formula; symmetry; case; theory; remark; result
Li7NbO6; R3; native lithium interstitial, under the most favorable growth conditions for the defect; r2SCAN with HSE06 band edges; "further charges may be stable; The perfect crystal gains by a distortion that a defect or a carrier set off in another calculation, so it is probably unstable at 0 K, and these numbers are for the undistorted form"; "E_form at the VBM (q = +1) -4.06 eV; E_form at the VBM (q = 0) -0.03 eV"
HfSe3; P2_1/m; arsenic on the selenium site, 2e site at (0.61, 0.25, 0.83), most favorable growth conditions for the defect; r2SCAN+rVV10 with HSE06 band edges; -; defect formation enthalpy with the Fermi energy at midgap 1.61 eV
Sc(NH3)Br3; P-1; (101) surface, ending in H over H and Br, from the bulk band edges; hybrid DFT (HSE06); -; ionization potential (IP) 7.32 eV
Bi2MnCrO6; P1; (110) surface, ending in O over O, O and 2 Bi and, on the other side, ending in O over O and O; r2SCAN+U; -; "mean surface excess energy per unit area 0.90 J m-2; directionally averaged mean tensile surface stress f 0.6 N/m"
Cu2ScGaO4; P-3m1; vacancy on the copper sublattice; r2SCAN with HSE06 band edges; -; "no. of unpaired e⁻ (charge 0) 1; no. of unpaired e⁻ (charge -1) 0.00"
ScRhO3; P21/c; (001) surface, ending in half a plane of O over Sc, Sc, 2 O, 2 O, 4 Rh, 2 O, 2 O, Sc, Sc and 4 O, from the bulk band edges; hybrid DFT (HSE06); -; conduction band minimum below the vacuum level 2.83 eV
cubic InP; F-43m; indium–phosphorus divacancy; DFT (r2SCAN); -; "(+/0) defect level above the top of the valence band 0.09 eV; (0/2-) defect level above the top of the valence band 0.63 eV"
wurtzite GaN; P63mc; Cd on Ga's site next to Sc on Ga's site; hybrid DFT (HSE06); -; "total magnetization for charge state q = 0 1 μ_B; total magnetization for charge state q = -1 0 μ_B"
stannite Cu2CdSiTe4; -; fluorine on the tellurium site; hybrid DFT (HSE06); further charges may be stable; "(+/-) defect level above the top of the valence band 1.19 eV; (+/-) defect level below the bottom of the conduction band 0.11 eV"
CeRh3; Pm-3m; neutral vacancy on the rhodium sublattice, μ_Rh at the Rh-rich limit; DFT (r2SCAN); -; energy of formation 1.31 eV
C5H8LiNO4; P1; -; r2SCAN+rVV10; -; "exfoliation energy per unit area 29.9 meV/Å^2; exfoliation energy per atom 32 meV atom⁻¹; monolayer IP 5.95 eV; electron affinity of an isolated layer 0.71 eV; monolayer thickness t (top to bottom atomic plane) 6.49 Å"
YPd5As(100) surface; P4/mmm; outermost layer a half-occupied layer of YPd2, subsurface Pd3As; DFT (r2SCAN); -; tensile surface stress τ averaged over in-plane directions 1.1 N/m